Computed values

Crystal & Case & Theory & Remark & Result \\
\hline
InGaZnO4 in the amorphous phase & In atom (neighbours O at 2.06, 2.09, 2.12 and 2.22 Å; H at 1.82 Å; nearest metal In at 3.20 Å; 1.82 Å from the defect) at an O vacancy holding two H (charge 0; as one H on metal and a hydroxyl; the missing O was bonded to 3 In; nearest metals In at 2.0 Å, In at 2.1 Å, In at 2.3 Å, Zn at 3.0 Å and Zn at 3.2 Å) & LAK on r²SCAN geometries & such values missed their lab check, which had only other elements; a learned potential made the glass; it may ionize in a larger cell; includes a lasting rearrangement of the glass & C_Q (e²qQ/h) of ¹¹⁵In -101 MHz; asymmetry parameter η of the electric field gradient tensor 0.68 \\
amorphous SiO2 with a surface F coverage of 4.1 nm⁻² & etch step (*O)SiF3 + HF(g) + NH3(g) → *OH + NH3(g) + SiF4(g) (HF breaking the last Si-O back bond, with NH3 as the proton's relay; once the site has reacted with 1 HF), at the silicon atom originally bound to fluorine at 1.56, 1.57 and 1.57 Å and to oxygen at 1.61 Å, with the 1.61 Å bond being cleaved, 1.45 nm² slab model & rev-vdW-DF2//r²SCAN+rVV10 & r2SCAN+rVV10 missed its lab check on barriers; a barrierless path may exist; a higher saddle may lie on the way; one patch of a glass that a learned potential made; one site of one small amorphous model; the saddle covers only a later part of the step; the saddle covers only part of the step; the surface is metastable, as it has a lower form & backward barrier from the surface-bound products 0.12 eV \\